Relaxed structures from a DFT study of Ti on Ge's site at the 90° Shockley partial in Ge (Fd-3m)

They can include metastable forms and reference structures, such as a clean host or a free molecule. Learned potentials proposed many of the starting structures, and made any amorphous part.

The defect in the dipole's cell (Ge575Ti), relaxed in r2SCAN:
576
Lattice="19.6782 -19.7375 0.0104 21.9969 19.7375 -0.0297 0 0 16.0607" pbc="T T T"
Ge 20.507 -16.854 0.014
Ge 22.788 -16.014 0.013
Ge 15.734 -13.569 0.01
Ge 22.697 -13.556 0.01
Ge 18.052 -12.739 0.012
Ge 24.975 -12.686 0.008
Ge 11.005 -10.308 0.013
Ge 18.018 -10.272 0.01
Ge 24.949 -10.244 0.005
Ge 20.339 -9.453 0.009
Ge 20.364 -6.991 0.011
Ge 27.267 -6.983 -0.001
Ge 15.725 -6.16 0.003
Ge 22.687 -6.169 0.009
Ge 29.589 -6.212 0.033
Ge 8.613 -6.146 0.007
Ge 36.368 -3.8 0.003
Ge 15.823 -3.688 0.004
Ge 22.753 -3.709 0.025
Ge 3.836 -2.876 0.018
Ge 18.195 -2.88 0.002
Ge 25.068 -2.877 0.037
Ge 18.515 -0.428 0.009
Ge 1.132 0.416 0.03
Ge 35.527 2.813 0.002
Ge 7.675 2.929 -0.007
Ge 21.149 2.868 0
Ge 14.354 3.03 0.014
Ge 30.624 3.549 0.022
Ge 23.498 3.696 -0.004
Ge 37.829 3.703 -0.007
Ge 16.659 3.768 0.002
Ge 30.651 6.062 0.005
Ge 16.721 6.203 0.005
Ge 23.61 6.157 -0.005
Ge 32.996 6.92 -0.014
Ge 19.027 7.006 -0.003
Ge 25.953 6.963 -0.006
Ge 25.986 9.434 -0.007
Ge 19.051 9.453 0
Ge 14.462 10.251 0.025
Ge 21.355 10.279 -0.009
Ge 28.318 10.251 0.005
Ge 21.323 12.736 -0.011
Ge 28.293 12.732 -0.007
Ge 16.732 13.504 -0.013
Ge 23.627 13.562 -0.013
Ge 23.532 16.024 -0.015
Ge 18.93 16.836 -0.005
Ge 3.5 -0.411 0.079
Ge 7.951 0.459 0.07
Ge 14.446 12.679 0.066
Ge 29.618 -3.775 0.163
Ge 31.923 -2.992 0.156
Ge 13.92 0.652 0.273
Ge 32.484 -0.657 0.69
Ge 11.601 0.66 1.304
Ge 34.798 -0.637 1.722
Ge 11.04 3.014 1.839
Ge 12.194 -6.084 1.942
Ge 12.227 -3.576 1.874
Ge 24.329 0.405 1.942
Ge 8.715 7.075 1.939
Ge 17.049 -16.855 2.02
Ge 19.342 -16.015 2.023
Ge 19.235 -13.557 2.017
Ge 26.124 -13.521 2
Ge 14.504 -12.8 2.017
Ge 21.537 -12.731 2.015
Ge 14.499 -10.302 2.01
Ge 21.501 -10.274 2.013
Ge 28.375 -10.242 1.984
Ge 16.836 -9.466 2.02
Ge 30.693 -9.5 2.008
Ge 9.838 -9.445 2.022
Ge 23.804 -9.438 2.014
Ge 30.688 -7.088 2.025
Ge 16.866 -6.985 2.023
Ge 23.827 -6.987 2.015
Ge 9.842 -6.932 2.01
Ge 19.21 -6.173 2.02
Ge 26.139 -6.174 2.009
Ge 5.041 -3.689 2.031
Ge 19.3 -3.705 2.029
Ge 26.22 -3.722 2.017
Ge 35.232 -3.025 2.011
Ge 21.64 -2.875 2.025
Ge 7.36 -2.824 2.041
Ge 14.667 -2.81 1.987
Ge 28.806 -0.461 1.969
Ge 21.954 -0.422 1.992
Ge 17.486 0.425 2.038
Ge 39.37 0.418 1.983
Ge 4.266 2.889 2.014
Ge 17.715 2.881 2.014
Ge 24.654 2.855 1.992
Ge 34.174 3.523 1.998
Ge 27.056 3.617 1.971
Ge 20.038 3.705 2.009
Ge 6.509 3.774 1.98
Ge 13.267 3.916 1.991
Ge 34.16 6.045 1.991
Ge 27.132 6.106 1.984
Ge 20.145 6.161 2.005
Ge 13.292 6.325 2
Ge 29.493 6.902 2.03
Ge 15.609 7.034 2.014
Ge 22.466 6.991 2.001
Ge 29.509 9.412 2.009
Ge 15.615 9.459 2.027
Ge 22.503 9.452 2.001
Ge 17.908 10.277 2.008
Ge 24.826 10.273 1.998
Ge 17.876 12.72 2.008
Ge 24.802 12.741 1.997
Ge 20.163 13.552 2
Ge 27.121 13.577 2
Ge 20.076 16.003 1.999
Ge 22.349 16.847 1.995
Ge 22.021 19.308 2
Ge 32.976 -6.29 2.106
Ge 28.53 -2.91 2.118
Ge 15.17 -0.376 2.086
Ge 4.673 0.437 2.087
Ge 31.713 2.751 2.108
Ge 32.966 -3.868 2.161
Ge 7.088 -0.351 2.195
Ge 31.1 0.345 2.418
Ge 11.737 -0.348 3.608
Ge 35.764 0.348 3.825
Ge 11.128 -2.76 3.91
Ge 38.18 -0.442 3.933
Ge 27.653 0.387 3.936
Ge 9.886 3.862 3.862
Ge 9.871 6.285 3.924
Ge 20.516 -16.85 4.03
Ge 22.794 -16.007 4.031
Ge 15.727 -13.586 4.019
Ge 22.691 -13.557 4.024
Ge 18.047 -12.752 4.023
Ge 24.978 -12.724 4.018
Ge 11.005 -10.309 4.026
Ge 18.019 -10.284 4.022
Ge 24.938 -10.281 4.018
Ge 20.34 -9.461 4.021
Ge 27.231 -9.464 4.002
Ge 13.332 -9.432 4.008
Ge 20.369 -6.999 4.021
Ge 27.23 -7.039 4.015
Ge 13.346 -6.926 3.986
Ge 29.543 -6.318 4.024
Ge 22.688 -6.168 4.02
Ge 8.683 -6.059 4.029
Ge 15.705 -6.13 4.028
Ge 29.576 -3.918 4.049
Ge 36.346 -3.777 4.043
Ge 22.783 -3.711 4.016
Ge 15.769 -3.646 4.036
Ge 8.671 -3.534 4.023
Ge 3.813 -2.887 4.03
Ge 18.157 -2.861 4.032
Ge 25.106 -2.887 4.014
Ge 3.48 -0.423 4.035
Ge 25.341 -0.431 3.986
Ge 1.153 0.425 4.008
Ge 20.864 0.418 4.034
Ge 28.161 2.812 4.031
Ge 35.49 2.818 3.978
Ge 14.285 2.929 3.983
Ge 21.161 2.872 4.013
Ge 7.621 3.022 4.015
Ge 16.604 3.712 4.017
Ge 23.511 3.697 4
Ge 37.812 3.682 3.987
Ge 16.697 6.163 4.019
Ge 23.622 6.163 4.003
Ge 32.998 6.917 4.009
Ge 19.008 6.981 4.012
Ge 25.971 6.965 3.994
Ge 12.161 7.074 4.017
Ge 19.04 9.432 4.011
Ge 26.006 9.448 3.998
Ge 12.156 9.488 4.027
Ge 14.47 10.241 4.042
Ge 21.345 10.265 4.01
Ge 28.344 10.284 4.009
Ge 21.315 12.722 4.007
Ge 28.341 12.785 4.002
Ge 16.727 13.518 4.024
Ge 23.617 13.548 4.003
Ge 23.522 16.007 3.998
Ge 18.912 16.845 3.997
Ge 18.491 -0.409 4.087
Ge 14.028 0.462 4.064
Ge 30.609 3.565 4.144
Ge 30.645 6.07 4.077
Ge 14.457 12.661 4.077
Ge 31.804 -3.014 4.181
Ge 8.05 0.633 4.301
Ge 31.236 -0.663 4.719
Ge 10.359 0.649 5.345
Ge 28.912 -0.646 5.738
Ge 34.898 -0.459 5.948
Ge 39.356 0.409 5.938
Ge 10.919 2.993 5.873
Ge 17.021 -16.865 6.03
Ge 19.323 -16.028 6.035
Ge 19.224 -13.568 6.034
Ge 26.123 -13.505 6.041
Ge 14.552 -12.746 6.027
Ge 21.529 -12.741 6.033
Ge 14.524 -10.267 6.014
Ge 21.491 -10.284 6.032
Ge 28.383 -10.252 6.007
Ge 23.794 -9.456 6.025
Ge 30.687 -9.464 6.042
Ge 9.837 -9.449 6.036
Ge 16.857 -9.449 6.026
Ge 16.883 -6.978 6.023
Ge 23.811 -7.009 6.027
Ge 9.842 -6.941 6.033
Ge 19.224 -6.169 6.026
Ge 26.118 -6.208 6.023
Ge 12.188 -6.091 6.01
Ge 26.168 -3.773 6.021
Ge 5.024 -3.713 6.028
Ge 19.317 -3.707 6.019
Ge 12.214 -3.586 5.986
Ge 28.469 -3.019 5.981
Ge 21.657 -2.872 6.014
Ge 35.182 -2.927 6.025
Ge 7.322 -2.821 6.021
Ge 21.975 -0.422 6.033
Ge 24.31 0.425 6.012
Ge 4.272 2.902 6.028
Ge 17.701 2.875 6.029
Ge 24.631 2.875 6.018
Ge 20.035 3.697 6.019
Ge 27.006 3.679 6.018
Ge 34.316 3.658 6.023
Ge 6.521 3.798 6.043
Ge 13.227 3.762 6.006
Ge 27.111 6.148 6.019
Ge 34.23 6.134 6.012
Ge 13.259 6.212 6.022
Ge 20.143 6.158 6.019
Ge 15.575 6.986 6.028
Ge 22.469 6.979 6.014
Ge 8.731 7.055 5.959
Ge 15.599 9.422 6.043
Ge 22.503 9.441 6.015
Ge 29.499 9.442 6.027
Ge 17.9 10.244 6.019
Ge 24.827 10.256 6.011
Ge 17.879 12.685 6.015
Ge 24.797 12.725 6.008
Ge 20.158 13.552 6.011
Ge 27.113 13.556 6.009
Ge 20.081 16.01 6
Ge 22.358 16.851 6.002
Ge 22.045 19.317 5.979
Ge 30.683 -7.05 6.053
Ge 32.982 -6.275 6.086
Ge 32.965 -3.854 6.136
Ge 14.622 -2.808 6.07
Ge 6.806 -0.381 6.13
Ge 4.502 0.434 6.067
Ge 17.315 0.431 6.098
Ge 31.993 2.788 6.134
Ge 29.466 6.952 6.051
Ge 14.886 -0.338 6.203
Ge 32.617 0.375 6.43
Ge 10.228 -0.384 7.622
Ge 27.941 0.33 7.844
Ge 10.849 -2.799 7.918
Ge 36.046 0.378 7.919
Ge 9.889 3.858 7.915
Ge 20.508 -16.854 8.045
Ge 22.788 -16.013 8.044
Ge 15.737 -13.567 8.041
Ge 22.698 -13.555 8.041
Ge 18.054 -12.737 8.044
Ge 24.975 -12.685 8.039
Ge 11.007 -10.303 8.045
Ge 18.02 -10.27 8.04
Ge 24.95 -10.243 8.036
Ge 13.342 -9.458 8.024
Ge 20.342 -9.45 8.039
Ge 27.251 -9.42 8.015
Ge 13.373 -6.968 8.001
Ge 20.369 -6.988 8.039
Ge 27.271 -6.981 8.032
Ge 15.726 -6.158 8.033
Ge 22.692 -6.164 8.036
Ge 8.613 -6.146 8.039
Ge 29.62 -3.765 7.976
Ge 36.365 -3.802 7.988
Ge 8.529 -3.668 8.03
Ge 15.824 -3.687 8.034
Ge 22.763 -3.704 8.021
Ge 18.196 -2.879 8.034
Ge 25.08 -2.87 7.998
Ge 18.516 -0.427 8.041
Ge 25.509 -0.435 7.954
Ge 38.351 -0.438 7.981
Ge 20.851 0.416 8.021
Ge 28.209 2.798 7.982
Ge 35.53 2.815 8.031
Ge 7.674 2.929 8.028
Ge 21.15 2.868 8.031
Ge 23.498 3.697 8.03
Ge 37.831 3.704 8.024
Ge 16.659 3.768 8.035
Ge 30.652 6.073 8.041
Ge 16.721 6.203 8.039
Ge 23.61 6.158 8.028
Ge 9.863 6.283 7.973
Ge 32.998 6.927 8.018
Ge 19.028 7.005 8.029
Ge 25.953 6.964 8.031
Ge 12.154 7.078 8.027
Ge 25.985 9.435 8.027
Ge 19.051 9.453 8.031
Ge 14.463 10.244 8.048
Ge 21.356 10.278 8.022
Ge 28.318 10.253 8.038
Ge 21.323 12.735 8.019
Ge 28.293 12.733 8.025
Ge 16.731 13.502 8.012
Ge 23.627 13.56 8.017
Ge 23.533 16.022 8.016
Ge 18.928 16.834 8.002
Ge 29.59 -6.202 8.058
Ge 3.837 -2.877 8.05
Ge 3.499 -0.412 8.112
Ge 1.132 0.416 8.06
Ge 7.951 0.458 8.103
Ge 14.354 3.031 8.05
Ge 30.624 3.567 8.067
Ge 12.142 9.51 8.053
Ge 14.447 12.668 8.074
Ge 31.93 -3.002 8.177
Ge 13.921 0.652 8.307
Ge 32.493 -0.665 8.704
Ge 11.601 0.658 9.337
Ge 34.802 -0.636 9.747
Ge 12.229 -3.577 9.906
Ge 28.47 -3.035 9.937
Ge 11.041 3.012 9.873
Ge 19.236 -13.557 10.049
Ge 26.13 -13.506 10.033
Ge 14.503 -12.801 10.047
Ge 21.539 -12.729 10.046
Ge 14.499 -10.303 10.04
Ge 21.502 -10.274 10.044
Ge 28.382 -10.211 10.027
Ge 16.837 -9.465 10.05
Ge 23.805 -9.436 10.045
Ge 23.828 -6.99 10.044
Ge 9.843 -6.932 10.042
Ge 19.214 -6.172 10.049
Ge 26.137 -6.179 10.047
Ge 12.195 -6.084 9.974
Ge 26.153 -3.735 9.994
Ge 35.287 -3.014 10.013
Ge 21.664 -2.879 10.042
Ge 14.671 -2.813 10.019
Ge 28.798 -0.527 9.966
Ge 21.962 -0.425 10.022
Ge 24.338 0.398 9.97
Ge 39.372 0.417 10.015
Ge 4.27 2.896 10.045
Ge 17.716 2.881 10.046
Ge 24.656 2.851 10.024
Ge 34.172 3.517 10.027
Ge 27.054 3.625 10.019
Ge 20.039 3.704 10.041
Ge 6.512 3.785 10.012
Ge 13.268 3.914 10.03
Ge 34.159 6.041 10.02
Ge 27.13 6.11 10.026
Ge 20.146 6.161 10.037
Ge 13.294 6.321 10.047
Ge 15.609 7.039 10.046
Ge 22.467 6.99 10.034
Ge 8.719 7.099 9.975
Ge 29.508 9.415 10.043
Ge 22.503 9.453 10.033
Ge 17.907 10.278 10.038
Ge 24.825 10.274 10.031
Ge 17.874 12.722 10.035
Ge 24.801 12.742 10.03
Ge 20.161 13.553 10.028
Ge 27.12 13.577 10.032
Ge 20.066 16.003 10.019
Ge 22.342 16.847 10.022
Ge 22.023 19.311 10.032
Ge 17.051 -16.856 10.051
Ge 19.344 -16.014 10.054
Ge 9.838 -9.445 10.055
Ge 30.67 -9.386 10.068
Ge 16.869 -6.984 10.052
Ge 32.974 -6.328 10.113
Ge 33.06 -3.921 10.113
Ge 5.039 -3.689 10.064
Ge 19.316 -3.705 10.053
Ge 7.358 -2.823 10.074
Ge 15.172 -0.38 10.117
Ge 4.674 0.442 10.118
Ge 17.487 0.424 10.07
Ge 31.714 2.727 10.14
Ge 29.492 6.907 10.064
Ge 15.613 9.465 10.059
Ge 30.625 -6.939 10.15
Ge 7.087 -0.35 10.227
Ge 31.09 0.305 10.433
Ge 11.738 -0.351 11.639
Ge 11.128 -2.761 11.94
Ge 35.762 0.341 11.854
Ge 9.886 3.87 11.893
Ge 15.726 -13.589 12.049
Ge 24.997 -12.683 12.048
Ge 24.976 -10.226 12.048
Ge 13.332 -9.435 12.039
Ge 27.271 -9.354 12.032
Ge 13.347 -6.928 12.016
Ge 27.354 -6.896 12.047
Ge 22.69 -6.171 12.05
Ge 22.792 -3.714 12.046
Ge 25.117 -2.894 12.038
Ge 25.35 -0.443 12.016
Ge 38.18 -0.444 11.964
Ge 27.678 0.335 11.951
Ge 1.156 0.431 12.04
Ge 35.491 2.812 12.006
Ge 14.29 2.919 12.013
Ge 21.163 2.868 12.044
Ge 7.622 3.028 12.045
Ge 16.604 3.714 12.048
Ge 23.513 3.692 12.032
Ge 37.811 3.679 12.017
Ge 23.622 6.16 12.035
Ge 9.872 6.295 11.954
Ge 32.997 6.911 12.039
Ge 19.009 6.983 12.042
Ge 25.969 6.967 12.03
Ge 12.154 7.104 12.046
Ge 19.04 9.434 12.041
Ge 26.005 9.449 12.033
Ge 21.343 10.268 12.041
Ge 28.342 10.286 12.041
Ge 21.312 12.725 12.037
Ge 28.34 12.785 12.034
Ge 23.615 13.551 12.034
Ge 23.513 16.009 12.028
Ge 18.917 16.844 12.026
Ge 20.524 -16.84 12.06
Ge 22.803 -15.991 12.062
Ge 22.708 -13.535 12.054
Ge 18.046 -12.753 12.053
Ge 11.005 -10.314 12.057
Ge 18.018 -10.286 12.052
Ge 20.339 -9.462 12.051
Ge 20.37 -7 12.05
Ge 8.683 -6.059 12.06
Ge 15.708 -6.132 12.058
Ge 29.57 -5.75 12.08
Ge 36.354 -3.781 12.07
Ge 15.78 -3.648 12.066
Ge 8.671 -3.534 12.054
Ti 29.571 -3.068 12.134
Ge 3.807 -2.885 12.06
Ge 18.173 -2.865 12.061
Ge 3.481 -0.419 12.066
Ge 18.494 -0.412 12.117
Ge 20.868 0.413 12.064
Ge 14.03 0.455 12.095
Ge 28.168 2.777 12.062
Ge 30.645 6.061 12.105
Ge 16.698 6.167 12.051
Ge 12.142 9.528 12.054
Ge 14.466 10.251 12.074
Ge 14.454 12.67 12.108
Ge 16.726 13.516 12.053
Ge 31.979 -3.233 12.189
Ge 30.607 3.551 12.166
Ge 8.051 0.638 12.33
Ge 31.25 -0.784 12.698
Ge 10.36 0.65 13.373
Ge 28.91 -0.764 13.752
Ge 10.92 2.993 13.9
Ge 14.521 -10.274 14.044
Ge 28.391 -10.219 14.024
Ge 30.671 -9.364 14.045
Ge 30.637 -6.917 14.004
Ge 26.106 -6.226 14.043
Ge 12.189 -6.093 14.04
Ge 12.216 -3.587 14.015
Ge 7.32 -2.82 14.049
Ge 34.891 -0.464 13.978
Ge 24.313 0.413 14.04
Ge 39.354 0.407 13.969
Ge 24.633 2.865 14.049
Ge 20.035 3.696 14.048
Ge 27.011 3.66 14.042
Ge 13.229 3.76 14.027
Ge 27.113 6.135 14.048
Ge 34.223 6.118 14.042
Ge 13.262 6.208 14.034
Ge 20.143 6.158 14.049
Ge 22.468 6.979 14.044
Ge 8.735 7.08 13.984
Ge 22.502 9.442 14.044
Ge 24.825 10.259 14.041
Ge 17.877 12.689 14.047
Ge 24.795 12.728 14.038
Ge 20.156 13.554 14.044
Ge 27.112 13.558 14.039
Ge 20.072 16.012 14.039
Ge 22.35 16.852 14.036
Ge 22.044 19.32 14.009
Ge 17.02 -16.867 14.06
Ge 19.323 -16.029 14.065
Ge 19.224 -13.569 14.064
Ge 26.129 -13.49 14.068
Ge 14.546 -12.755 14.056
Ge 21.528 -12.742 14.063
Ge 21.488 -10.288 14.061
Ge 9.836 -9.452 14.065
Ge 16.854 -9.453 14.057
Ge 23.791 -9.461 14.055
Ge 16.883 -6.981 14.054
Ge 23.802 -7.02 14.06
Ge 9.842 -6.944 14.063
Ge 32.98 -6.287 14.134
Ge 19.225 -6.172 14.057
Ge 26.067 -3.8 14.101
Ge 5.021 -3.711 14.056
Ge 19.329 -3.71 14.055
Ge 21.675 -2.879 14.054
Ge 35.245 -2.914 14.08
Ge 14.626 -2.812 14.098
Ge 21.977 -0.428 14.064
Ge 4.505 0.44 14.097
Ge 17.316 0.43 14.126
Ge 31.982 2.749 14.143
Ge 4.276 2.909 14.058
Ge 17.702 2.874 14.058
Ge 34.307 3.635 14.051
Ge 6.524 3.81 14.072
Ge 29.466 6.946 14.078
Ge 15.574 6.994 14.058
Ge 15.596 9.432 14.075
Ge 29.499 9.438 14.056
Ge 17.899 10.247 14.05
Ge 33.057 -3.87 14.236
Ge 28.389 -3.225 14.236
Ge 6.806 -0.379 14.158
Ge 14.888 -0.342 14.234
Ge 32.581 0.318 14.445
Ge 10.229 -0.383 15.65
Ge 10.849 -2.798 15.945
Ge 27.938 0.269 15.871
Ge 9.889 3.859 15.939
Ge 27.25 -9.422 16.04
Ge 13.372 -6.97 16.031
Ge 25.495 -0.45 15.991
Ge 38.345 -0.438 16.012
Ge 20.85 0.416 16.049
Ge 36.036 0.377 15.95
Ge 28.216 2.759 15.994
Ge 9.864 6.284 15.992
Ge 12.156 7.076 16.026
Ge 12.146 9.507 16.024
Ge 13.341 -9.461 16.054
Ge 8.529 -3.667 16.057
